Simulation summary

| crystal | system | functional | remark | base-10 logarithm of the equilibrium fractional coverage of the intact adsorbate at 250 °C, without reactions |
|---|---|---|---|---|
| clean W(110) | tetrakis(dimethylamido)hafnium adsorbed on a full inhibitor layer of trimethoxy(propyl)silane (bound by Si(nPr)(OMe)3 → SiC5H13O2* + CH2O* + ½ H2; 2.0 per nm²), less one molecule per cell,, lateral cell area 1.48 nm², under 10 Pa of gas | transition-state theory on optB88-vdW//r2SCAN+rVV10 | not checked against measurements; the reference layer relaxed to a lower form; with estimated vibrations | -0.7 |
| TiN (100), bare | TiCl4 adsorbed on a full inhibitor layer of acetylacetone (enol) (bound by Hacac → C5H7O2* + ½ H2; 3.4 per nm²), lateral cell area 1.78 nm², under 10 Pa of gas | transition-state theory on optB88-vdW//r2SCAN+rVV10 | not checked against measurements; the adsorbed precursor is ionized, so this holds only at about one per cell; with estimated vibrations | -3.6 |
| amorphous SiO2 with 4.1 OH per nm² | bis(cyclopentadienyl)cobalt adsorbed, 1.45 nm² cell, gas at 10 Pa | transition-state theory on r2SCAN+rVV10 | not checked against measurements; one patch of a glass that a learned potential made; the slab has a lower form | -5.3 |
| hydroxylated ZrO2(-111) in the monoclinic phase, with 4.5 bridging OH/nm² | HfCl4 adsorbed on a full inhibitor layer of acetylacetone (enol) (bound by Hacac + OH* → C5H7O2* + H2O; 3.0 per nm²), less one molecule per cell,, lateral cell area 1.33 nm², under 10 Pa of gas | transition-state theory on rev-vdW-DF2//r2SCAN+rVV10 | not checked against measurements; the reference layer relaxed to a lower form; with estimated vibrations | 0.0 |
| clean Cu(111) | tetrakis(dimethylamido)hafnium adsorbed on a full inhibitor layer of iodoethane (bound by EtI → C2H5* + I*; 2.7 per nm²), lateral cell area 1.48 nm², under 10 Pa of gas | transition-state theory on optB88-vdW//r2SCAN+rVV10 | not checked against measurements; with estimated vibrations | -7.5 |
| OH-terminated amorphous Al2O3 (7.2 OH nm⁻²) | (tert-butyl)phosphine adsorbed, lateral cell area 1.11 nm², under 10 Pa of gas | transition-state theory on r2SCAN+rVV10 | not checked against measurements; one patch of a glass that a learned potential made; the slab has a lower form | -4.9 |
| bare Ru(0001) | tricarbonyl(trimethylenemethane)ruthenium adsorbed on a full inhibitor layer of pyridine (bound by pyridine → pyridine*; 2.5 per nm²), 1.57 nm² cell, gas at 10 Pa | transition-state theory on rev-vdW-DF2//r2SCAN+rVV10 | not checked against measurements; with estimated vibrations | -9.3 |
| a-Si3N4 with 4.3 NH2/nm² and 4.3 NH/nm² | tetraisopropoxohafnium adsorbed on a full inhibitor layer of acetic acid (bound by AcOH + NH2* → C2H3O2* + NH3; 4.3 per nm²), less one molecule per cell,, lateral cell area 1.16 nm², under 10 Pa of gas | transition-state theory on r2SCAN+rVV10 | not checked against measurements; crowded by its periodic images; one patch of a glass that a learned potential made; the slab has a lower form; with estimated vibrations | -6.0 |